## HCHO on the Al-terminated (100) surface of NiAl
detailed balance with unit sticking on rev-vdW-DF2 results
remark: this method missed its lab check on binding energies
log10 of the thermal desorption rate constant k$_{des}$ in s⁻¹ at 200 °C: -10.8
log10 of the thermal desorption rate constant k$_{des}$ in s⁻¹ at 300 °C: -5.9
log10 of the thermal desorption rate constant k$_{des}$ in s⁻¹ at 400 °C: -2.5

## O2 adsorbed on Ir(100)
detailed balance with unit sticking on optB88-vdW//rev-vdW-DF2 results
remark: the same calculation in rev-vdW-DF2 missed its lab check on binding energies
log10 of the thermal desorption rate constant k$_{des}$ in s⁻¹ at 200 °C: -4.3
log10 of the thermal desorption rate constant k$_{des}$ in s⁻¹ at 300 °C: -0.6
log10 of the thermal desorption rate constant k$_{des}$ in s⁻¹ at 400 °C: 1.9

## Al(CH3CH(CH2)CH3)2(iPr-amd) adsorbed on Al/Cu-terminated η2-CuAl(001) (axes b < c < a), iPr-amd: N,N'-diisopropylacetamidinate
detailed balance with unit sticking on optB88-vdW//rev-vdW-DF2 results
remark: the same calculation in rev-vdW-DF2 missed its lab check on binding energies; some starts fell apart, so it may be short-lived
log10 of the thermal desorption rate constant k$_{des}$ in s⁻¹ at 200 °C: 4.6
log10 of the thermal desorption rate constant k$_{des}$ in s⁻¹ at 300 °C: 7.6
log10 of the thermal desorption rate constant k$_{des}$ in s⁻¹ at 400 °C: 9.7

## AlH2F adsorbed on Al-terminated D023-ZrAl3(110)
detailed balance with unit sticking on optB88-vdW//rev-vdW-DF2 results
remark: the same calculation in rev-vdW-DF2 missed its lab check on binding energies
log10 of the thermal desorption rate constant k$_{des}$ in s⁻¹ at 200 °C: -3.6
log10 of the thermal desorption rate constant k$_{des}$ in s⁻¹ at 300 °C: 0.0
log10 of the thermal desorption rate constant k$_{des}$ in s⁻¹ at 400 °C: 2.5

## AlFI2 adsorbed on Al-terminated Ni2Al3(10-11)
detailed balance with unit sticking on RPBE//rev-vdW-DF2 results
remark: the same calculation in rev-vdW-DF2 missed its lab check on binding energies
log10 of the thermal desorption rate constant k$_{des}$ in s⁻¹ at 200 °C: -2.9
log10 of the thermal desorption rate constant k$_{des}$ in s⁻¹ at 300 °C: 0.5
log10 of the thermal desorption rate constant k$_{des}$ in s⁻¹ at 400 °C: 2.9

## NH$_{3}$ on Al/Cu-terminated θ-CuAl$_{2}$(101)
detailed balance with unit sticking on optB88-vdW//rev-vdW-DF2 results
remark: the same calculation in rev-vdW-DF2 missed its lab check on binding energies
log10 of the thermal desorption rate constant k$_{des}$ in s⁻¹ at 200 °C: 7.5
log10 of the thermal desorption rate constant k$_{des}$ in s⁻¹ at 300 °C: 8.8
log10 of the thermal desorption rate constant k$_{des}$ in s⁻¹ at 400 °C: 9.8